First-principles data

a-InGaZnO$_4$ model prepared by cooling at 270 K/ps, Ga atom (bonded to 4 O; 3.65 Å from the defect) at an O vacancy holding one H (charge +1; as H on metal; the missing O was bonded to 1 In, 1 Ga and 2 Zn; nearest metals Ga at 1.9 Å, In at 2.2 Å, Zn at 2.3 Å, Zn at 2.5 Å and Zn at 3.6 Å) by LAK on r2SCAN geometries (remark: such values missed their lab check; a learned potential made the glass; includes a lasting rearrangement of the glass) => C_Q (e²qQ/h) of ⁷¹Ga -16.0 MHz
Ga$_2$O$_3$ in the amorphous state, Ga atom (bonded to 4 O; 3.57 Å from the defect) at an O vacancy (charge 0; the missing O was bonded to 3 Ga; nearest metals Ga at 1.1 Å, Ga at 1.7 Å, Ga at 2.6 Å, Ga at 3.1 Å and Ga at 3.5 Å) by LAK on r2SCAN geometries (remark: such values missed their lab check; a learned potential made the glass) => C_Q (e²qQ/h) of ⁷¹Ga 17.2 MHz
amorphous phase of In-Ga-Zn-O with 1:3:2 cation stoichiometry, Ga atom (bonded to 4 O at 1.82 to 1.89 Å) (the highest in coupling of 3 such), defect-free, quenched sample 1 by DFT-r2SCAN (remark: such values missed their lab check; a learned potential made the glass) => C_Q (e²qQ/h) of ⁷¹Ga 22.3 MHz, electric field gradient asymmetry parameter 0.22
amorphous In-Ga-Zn oxide (In:Ga:Zn = 10:1:1), Ga atom (neighbours O at 1.80, 1.87 and 1.90 Å; H at 1.59 Å; nearest metal In at 3.03 Å; 1.59 Å from the defect) at an O vacancy holding one H (charge -1; as H on metal; the missing O was bonded to 2 In and 1 Ga; nearest metals Ga at 2.0 Å, In at 2.7 Å, In at 3.0 Å, In at 3.1 Å and In at 3.4 Å) by LAK on r2SCAN geometries (remark: such values missed their lab check; a learned potential made the glass; it may ionize in a larger cell; metals trap two of the electrons, and in HSE06 such forms are almost never as stable as charge +1; includes a lasting rearrangement of the glass) => C_Q (e²qQ/h) of ⁷¹Ga -18.0 MHz, electric field gradient asymmetry parameter 0.43
amorphous phase of In-Ga-Zn-O with 1:3:6 cation stoichiometry, Ga atom (bonded to 4 O at 1.79 to 1.89 Å), defect-free, quenched sample 3 by DFT-r2SCAN (remark: such values missed their lab check; a learned potential made the glass) => C_Q (e²qQ/h) of ⁷¹Ga -15.7 MHz, electric field gradient asymmetry parameter 0.46
In-Ga-O in the amorphous phase (In:Ga at. ratio 1:1), Ga atom (bonded to 4 O; 2.71 Å from the defect) at an O vacancy (charge +2; the missing O was bonded to 2 In and 1 Ga; nearest metals Ga at 2.5 Å, In at 2.5 Å, In at 2.6 Å, Ga at 2.7 Å and In at 3.4 Å) by DFT-r2SCAN (remark: such values missed their lab check; a learned potential made the glass; the sign means little, as η is near 1) => C_Q (e²qQ/h) of ⁷¹Ga 14.1 MHz, electric field gradient asymmetry parameter 0.99